tin tungsten oxide (SnWO$_{5}$) [Pm], +1.8% shear strain between [100] and [010] by DFT (PBE) (remark: doubtful: the cells may differ in a second way, such as a distortion that only some of them made, so their differences needn't come from the stated change) → mean distance to the nearest neighbour 1.898 Å
magnesium lead zinc sulfide (MgPbZn$_{3}$S$_{5}$) [R3m] by DFT-LDA → electron effective mass 0.93 m_e
Ga5InN6 [R3] by MACE-MPA-0 (machine-learned potential) → volume 12.3 Å³/atom
MgGePBi [R3m], at 4 GPa by PET-MAD-S 1.6 (machine-learned potential) → volume 24.1 Å³/atom
In5PdSn2 [Pmm2] by AM05 → density of states within about 0.2 eV of the Fermi level 0.430 states/eV per atom
intermetallic AlCu [P-1], -2% uniaxial strain along [001] by DFT (PBE) → density of states within about 0.2 eV of the Fermi level 0.217 states/eV per atom, energy relative to the unstrained cell 3.422 meV/atom, uniaxial stress, positive in tension -3.664 GPa
MoRu [P-6m2] by DFT (PBEsol) → lattice constant a 2.740 Å, lattice constant c 4.403 Å, density 11.43 g/cm³, mean distance to the nearest neighbour 2.711 Å, shortest distance from Mo to its first shell of neighbours 2.711 Å, longest distance from Mo to its first shell of neighbours 2.740 Å
wurtzite ZnSe by DFT (PBEsol) → hole mass (harmonic mean over directions) 0.258 m_e [expt.: ZnSe (F-43m): hole mass 0.6 m_e (density-of-states)]